Simulation summary

Task: estimate the PET-MAD-S 1.6 (machine-learned potential) result for Pd9ZnBi2 [No. 123].
Answer: E_form -0.29 eV per atom

Task: estimate the r2SCAN result for CdSnAsSb [No. 9].
Answer: E_form -0.13 eV per atom